DFT results

According to HSE06 hybrid DFT, marcasite FeS2 (space group No. 58) has a calculated widest gap in the density of states around E_F of 2.298 eV and a calculated energy of the lowest unoccupied state relative to the highest occupied state of 2.298 eV. At the N12-SX level, the (110) surface of CaYIr (space group F-43m) (21.4 Å film) (remark: doubtful: it includes the strain energy of another functional's geometry) shows a surface energy per unit area of 0.90 J/m^2. At the DFT (PBEsol) level, a neutral Ge vacancy (site 1 of 3) in Pd4PtNiGe3 (space group P1) (27-atom cell, from the pure elements) shows a defect formation energy of 2.72 eV. At the DFT (PBEsol) level, a (11-20)-oriented surface of Al3Cu2Ta3 (space group No. 156) (8.7 Å film) shows an E_vac − E_F of 4.41 eV. According to r2SCAN meta-GGA, NbTaFeBa3O9 (space group No. 156) has a density of states within about 0.4 eV of the Fermi energy of 0.117 states/eV per atom, a spin polarisation in the vicinity of the Fermi level of -99.27 %, an ω_max(Γ) of the simulation cell of 774.2 cm^-1, a largest on-site spin moment of 3.668 Bohr magnetons and an alloy formation enthalpy from the P-3m1 parent compounds Ba3FeTa2O9 and Ba3FeNb2O9 of -2.642 meV/atom. At the DFT (PBEsol) level, a neutral H interstitial in Sc8C3Se4O (space group R-3m) (32-atom cell, from the pure elements) shows a defect formation energy of 0.17 eV. According to r2SCAN+rVV10, Ge-site Pb (Pb_{Ge}) in Cr3Ge (space group No. 223) (1 in 8) has a density of states within about 0.4 eV of the Fermi energy of 0.745 states/eV per atom. At the r2SCAN+D3(BJ)-ATM level, a neutral W-on-Nb antisite defect (W_{Nb}) (next to 8 Nb) in WNb5 (space group No. 65) (24-atom cell, Nb-rich) shows a defect formation energy of 0.04 eV. At the HSE06 hybrid DFT level, a (311)-oriented surface of Ir3V (space group No. 221) (3.4 Å film) shows a calculated band gap of 0.00 eV. At the HSE06 hybrid DFT level, a neutral vacant vanadium site (Va_{V}) (site 2 of 2) in MoNbV2Te8 (space group No. 25) (24-atom cell, from the pure elements) (remark: doubtful: it includes the strain energy of another functional's geometry) shows a defect formation energy of 3.03 eV. At the rVV10 level, Cl substituting for Te (3-fold site) in In3Te4 (space group R-3m) (1 in 16) (remark: doubtful) shows a density of states within about 0.4 eV of the Fermi energy of 0.326 states/eV per atom. According to r2SCAN meta-GGA, BeMnSe2 (space group No. 115) (remark: doubtful: the cell and its end members may not have kept one structure) has an alloy formation enthalpy from the F-43m parent compounds BeSe and MnSe of 49.15 meV/atom. According to r2SCAN+D3(BJ), a neutral Nb-on-Ta antisite (site 2 of 4) in Ta4NbWP6 (space group Imm2) (36-atom cell) has a density of states within about 0.4 eV of the Fermi energy of 0.225 states/eV per atom. According to r2SCAN meta-GGA, Hf2Sc2N3 (space group No. 12) has a formation energy per atom of -1.81 eV/atom. According to HSE06 hybrid DFT, a (11-20)-oriented surface of Al2Nb3ZrC2 (space group No. 156) (4.7 Å film) has a calculated band gap of 0.00 eV. According to r2SCAN meta-GGA, a slab cut parallel to the (10-10) plane of PtCo (about 9 Å thick, with Al for the outermost Pt) has an E_vac − E_F of 4.97 eV. According to HSE06 hybrid DFT, the (001) surface of Ti5C4O (space group Immm) (7.6 Å film) has a density of states within about 0.2 eV of the Fermi energy of 0.161 states/eV per atom. According to r2SCAN meta-GGA, a neutral vacant O site (Va_{O}) (next to 2 Ti) in SnTi2Ba3O9 (space group No. 35) (30-atom cell, from the pure elements) has a defect formation energy of 6.22 eV. At the DFT (PBEsol) level, Cu2SrBaSi2 (space group No. 164) shows a formation energy per atom of -0.31 eV/atom. At the DFT-LDA level, In5Ti2Zr (space group No. 139) shows a density of states within about 0.2 eV of the Fermi energy of 0.556 states/eV per atom. According to rVV10, S-site Sn (Sn_{S}) in 1T-VS2 (1 in 18) has a density of states within about 0.4 eV of the Fermi energy of 0.614 states/eV per atom, a spin polarisation in the vicinity of the Fermi level of 3.64 %, a total magnetic moment per cell of 3.958 Bohr magnetons and a largest on-site spin moment of 0.957 Bohr magnetons. According to HSE06 hybrid DFT, AuPt2Ba6 (space group No. 162) has a density of states within about 0.2 eV of the Fermi energy of 0.577 states/eV per atom. According to HSE06 hybrid DFT, GeSi3 (space group No. 6) has a calculated widest gap in the density of states around E_F of 0.791 eV and a calculated energy of the lowest unoccupied state relative to the highest occupied state of 0.791 eV. At the PBEsol+DMFT level, MoGeSi (space group No. 129) shows a calculated band gap of 0.00 eV.